Compound, Space group, Method, Remark, Enthalpy of formation [eV atom⁻¹]
YAgTe2, P2/m, LDA, -, -0.91
CaSnTe2, R-3m, LDA, doubtful: it includes the strain energy of another functional's geometry, -0.91
Au2Pd, I4/mmm, r2SCAN, -, -0.09
Ba3PtAu2As3, R32, optB88-vdW, -, -1.05
MgPo, F-43m, r²SCAN+rVV10+SOC, -, -0.62
Ir3InAl2, P4/mmm, HSE06, -, -0.86
In2Sc5TiAg4, I4/mmm, SevenNet-0 (machine-learned potential), doubtful: it relaxed to a cell whose proportions differ from the given one's by over 8%, -0.31
Sc3In3GaN7, R3m, PET-OMat-S (machine-learned potential), -, -0.71
Cd4SnSiO8, I-4, r²SCAN+D3(BJ)-ATM, -, -1.69
LaRuCoB2, I-4m2, r2SCAN, -, -0.49
Ca2Cu2SiGe, P-6m2, LDA, -, -0.46
Ti5Ga, Cmmm, PBEsol, -, -0.22
Ba2WO5, C2/c, r2SCAN, -, -2.85
Hg3STe2, Cmc21, PBEsol+D3(BJ), doubtful: it includes the strain energy of another functional's geometry, -0.09
Mg3HgO4, P4/mmm, r²SCAN+rVV10, doubtful: it includes the strain energy of another functional's geometry, -2.22
Pb4Sn2SeSTe4, Cm, SG4, -, -0.37